Computed values

CHC adsorbed on Rh(111) with an I precoverage of 3.0 nm⁻², slab area 1.01 × 10⁻¹⁴ cm² per cell by rev-vdW-DF2 => net Bader charge on the adsorbate -0.54 e, work function change on adsorption -0.11 eV, highest harmonic wavenumber of the adsorbate 3038 cm-1
hexagonal elemental ruthenium (Ru) in P63/mmc, Sn on Ru's site at the I1 stacking fault on (0001) by RPBE on r2SCAN geometries (remark: not checked against measurements; the reference site may not be converged) => segregation energy (on the site nearest the fault plane, negative if bound) -0.504 eV
one F atom replacing one O atom in amorphous In-Ga-Zn oxide (In:Ga:Zn atomic ratio 3:1:2), on a fourfold O site with Zn (1.96, 2.05 Å) and In (2.11, 2.31 Å) neighbors in the pristine host, Fermi energy at the conduction band edge, with respect to ½F2 and ½O2 by DD-PBE0 (remark: a learned potential made the glass; not checked against measurements; one site in one model) => formation energy (charge +1) -1.10 eV, formation energy (charge -1) 0.11 eV
clean rutile SnO2(110) surface, ligand transfer O* + Hhfac → O-H* + hfac*, which hands hfac to a top Sn atom (originally bonded to 5 O), periodic surface cell, 1.29 nm² in area by r2SCAN+rVV10 (remark: sensitive to the slab's thickness) => zero-point correction to the activation barrier (from the adsorbed state) -0.05 eV, zero-point correction to the transition-state energy (relative to the separated reactants) -0.04 eV, zero-point correction to the adsorption energy before reaction 0.01 eV, zero-point correction to the reaction energy (from the separated reactants to the product) 0.00 eV
the aqueous cleavage of the Zr-N bond of Zr(OH)3-NHZr(OH)3 (a cluster model of the oxidised surface of a nitride of Zr) by HF2⁻, 3 further explicit waters, etchant at 1 mol/L, a path on which the metal first binds the new group by LC-ωPBE-D3(BJ)/SMD//B3LYP-D4 (remark: this method missed its lab check; no saddle was found, so a constrained structure stands in for it; includes the metal's uptake of water; the metal may hold too few waters; forms with a further bridge, which can be much lower, were left out) => Gibbs energy of the third transition state relative to the separated reactants (Zr-N breaks, 25 °C) -139.2 kJ/mol
short-circuited W(110)/Hf0.5Zr0.5O2(001)/W(110) capacitor with a polar Pca2_1 film, 8 cation planes thick, ordered alloy, bcc W strained to fit the film, abrupt single-domain model, polarization counted from cubic fluorite, with 1/6 O removed for each outermost cation at its top interface by PBEsol with a finer k-mesh on r2SCAN+rVV10 geometries (remark: not checked against measurements) => energy difference between the polarities (polarized up minus down) 0.08 J/m²
Ni(acac) adsorbed on Ni/Si-terminated NiSi(111), acac: acetylacetonate by rev-vdW-DF2 (remark: this method missed its lab check) => formation energy (against Ni(s), CH4(g), H2O(g) and H2(g)) 2.93 eV
N2H4* on (CH3)3CN-precovered Mo(110), 2.9 (CH3)3CN nm⁻², slab area 1.75 × 10⁻¹⁴ cm² per cell by optB88-vdW//rev-vdW-DF2 (remark: the same calculation in rev-vdW-DF2 missed its lab check on clean surfaces; the clean surface's cell may differ in width) => change in adsorption energy from the clean surface (positive if weaker) 0.74 eV
low-density a-InGaZnO4 (ρ = 5.53 g/cm³), O atom (neighbours In at 2.04 Å (which has 5 O), In at 2.10 Å (5 O), In at 2.11 Å (6 O)), pristine structure from quench run 2, 1 eV line broadening, absolute energy scale set by the measured peak of ZnO by r2SCAN with a full core hole (remark: such values missed their lab check; a learned potential made the glass) => onset of the O K-edge absorption (where the cross-section reaches 0.25 Mb) 531.45 eV, centroid of the O K-edge absorption (over 528 to 548 eV) 538.24 eV, peak energy of the O K-edge absorption (1st of 3 peaks) 533.2 eV, peak energy of the O K-edge absorption (2nd of 3 peaks) 536.3 eV, peak energy of the O K-edge absorption (3rd of 3 peaks) 539.6 eV
V_O near the interfaces of a HfO2/SiO2 bilayer on Si(001), 0.1 Å into the amorphous HfO2 from interface 2, the first interface of SiO2 with HfO2, total charge 0, reaction: the O vacancy + H2 → 2 H on its cations by RPBE (remark: one path at one site in one model; not checked against measurements) => forward barrier 0.17 eV, reverse barrier 1.55 eV, reaction energy (final less initial state) -1.38 eV
a-In–Ga–Zn–O with cation ratio In:Ga:Zn = 2:1:1, O atom (bonded to 1 In and 2 Zn at 1.92 to 2.05 Å), pristine, quenched model 5 by r2SCAN with semicore states (remark: such values missed their lab check; a learned potential made the glass; the sign means little, as η is near 1) => quadrupole coupling C_Q of ¹⁷O 4.74 MHz
bare (110) face of NiAl, Sn atom (bonded to Ni of the surface) of intact adsorbed SnCl4, surface coverage 1.08 nm⁻² by PBEsol ΔSCF on r2SCAN+rVV10 geometries (remark: not checked against measurements; partly dissociated, with a bond stretched by over 18%; at best metastable, as a reacted form is lower) => core-level Sn 3d5/2 binding-energy shift (relative to Sn bonded to 4 Cl in gaseous SnCl4, after adding the adsorbate-free surface's work function) -4.34 eV
clean Pt(111) surface, one impact of a neutral 6.8 eV Xe atom, 30° off-normal incidence, aimed along a line 0.85 Å from one top-layer Pt atom and 1.93 Å from another, substrate temperature 0 K, at the instant of maximum force on the projectile by RPBE on r2SCAN geometries (remark: not checked against measurements; one trajectory, not a mean) => potential energy (relative to the slab at rest and the projectile far away) 4.84 eV
reaction SnCl2(CO)(g) → SnCl2(g) + CO(g) by B2GP-PLYP-D3(BJ)//ωB97X-D3(BJ) (remark: not checked against measurements) => bond dissociation energy at 0 K 0.20 eV
silicon at a Σ3 (112)[1-10] symmetrical tilt grain boundary in face-centered cubic copper, areal solute density 1.6 atoms/nm² by r2SCAN (remark: this method missed its lab check) => segregation energy from its most stable site in bulk Cu (negative if bound) (most stable site) -0.16 eV
non-crystalline HfO2 with 6.7 surface OH groups per square nanometer, reaction O-H* + SiH4 → O-SiH3* + H2, in-plane cell area 1.19 nm², pressure of the gas 10 Pa by transition-state theory on HSE06-D3(BJ)//r2SCAN+rVV10 (remark: not checked against measurements; one patch of a glass that a learned potential made) => Arrhenius activation energy of desorption of the gaseous product (250 °C) 0.02 eV, log10 of the rate constant of desorption of the gaseous product in s⁻¹ (250 °C) 12.5
noncrystalline SiO2 surface with 4.1 OH per 100 Å², etch step (*O)Si(OH)3 + H2O(g) → *OH + Si(OH)4(g) (H2O breaking the last Si-O back bond; once the site has reacted with 2 H2O), Si site with initial Si-O bond lengths of 1.61, 1.61, 1.63 and 1.65 Å, cleavage of the 1.63 Å bond, 1.45 nm² surface cell by rev-vdW-DF2//r2SCAN+rVV10 (remark: not checked against measurements; one patch of a glass that a learned potential made; one site of one small amorphous model; the surface is metastable, as it has a lower form) => adsorption energy before reaction (negative if bound) -0.69 eV, reaction energy (from the separated reactants to the separated products) 0.88 eV, reaction energy (from the separated reactants to the separated products, at the best site found) 0.64 eV, reaction energy (from the separated reactants to the adsorbed products, before desorption) -0.47 eV
sinoite (disilicon dinitride oxide), arsenic interstitial migration, path: the lowest for long-range travel along one line, charge -1 by DD-r2SCAN (remark: not checked against measurements) => migration barrier 0.74 eV
initially bare W(110), after adsorbing 1.2 O per nm², 0.85 nm² cell by r2SCAN+rVV10 (remark: this method missed its lab check on level shifts) => work function 4.94 eV, change in work function from the unmodified surface 0.00 eV
surface-bound SiBr2I on silicon-terminated C54-TiSi2(111) by RPBE//rev-vdW-DF2 (remark: the same calculation in rev-vdW-DF2 missed its lab check) => formation energy (against HBr(g), SiH4(g), HI(g) and H2(g)) -2.15 eV
H-covered Si(001)-2×1, reaction SnCl4(g) + H* → SnCl3* + HCl(g) (exchange with a surface group; the two bonds swap partners) at a surface Ge atom next to Ge, 2.36 nm² cell by HSE06-D3(BJ)//r2SCAN+rVV10 (remark: not checked against measurements) => adsorption energy before reaction (negative if bound) -0.55 eV
Ti2CN in I41/amd, Si migration by the vacancy mechanism, an ordered alloy, on Ti's site, paired with a vacancy of Ti by PBEsol on r2SCAN geometries (remark: the same calculation in r2SCAN missed its lab check) => activation energy of diffusion at a fixed vacancy concentration 3.89 eV
benzaldehyde adsorbed on hydroxylated α-Al2O3(0001), with 15.3 bridging OH per nm², non-dissociative adsorption, θ = 0.73 nm⁻² by r2SCAN+rVV10 => shortest hydrogen bond (O-H···O, from the surface's H to the acceptor) 1.93 Å, largest change in C-O bond length on adsorption 0.011 Å
Al/Sc-terminated Al3Sc(111) with one outermost Al atom replaced by Sb by rev-vdW-DF2 (remark: this method missed its lab check on pure metals) => substitution energy (Sb taken from gaseous SbH3 minus 3/2 H2, Al returned to solid Al) -2.37 eV, segregation energy (from the like site 4.9 Å deep, negative if this site is favored) -1.36 eV